Calculated properties

| compound | case | functional | remark | initial-state O 1s binding-energy shift (relative to its element's mean in the defect-free film) [eV] | initial-state O 1s binding-energy shift (relative to the same atom without the defect) [eV] |
|---|---|---|---|---|---|
| amorphous form of InGaZnO4 | O atom (bonded to 2 In and 1 Ga; 3.59 Å from the defect) at an O vacancy (charge +2; the missing O was bonded to 2 In and 2 Zn; nearest metals Zn at 2.2 Å, In at 2.3 Å, In at 2.4 Å, Zn at 2.5 Å and Zn at 3.4 Å) | DFT (r2SCAN) | not checked against measurements; a learned potential made the glass; without the cell's charged background, about 0.2 eV higher per unit of positive charge; with the core hole its sign may differ | -0.43 | 0.16 |